{"compound": "α-Al2O3", "space_group": "R-3c", "system": "Ga_Al–La_Al pair, charge +2, spin 1, about C1 symmetry, nucleus: Al with 6 O at 1.78 to 2.24 Å, 6.63 Å from the atom with the most spin", "method": "DD-PBE0 on HSE06 geometries", "²⁷Al nuclear quadrupole coupling constant (NQCC) [MHz]": -7.70, "N↑ − N↓ in the atom's Voronoi cell [electrons]": -0.007}
{"compound": "wurtzite AlN", "space_group": "P63mc", "system": "Hg_Al, charge 0, spin 1/2, about C3v symmetry, nucleus: Al with 4 N at 1.89 to 1.92 Å, 7.17 Å from the atom with the most spin", "method": "HSE06 hybrid DFT", "²⁷Al nuclear quadrupole coupling constant (NQCC) [MHz]": 2.62, "η_Q": 0.00, "N↑ − N↓ in the atom's Voronoi cell [electrons]": 0.003, "integrated p spin density inside the atomic PAW sphere [electrons]": 0.002, "atomic d spin population ρ_d (PAW sphere) [electrons]": 0.001}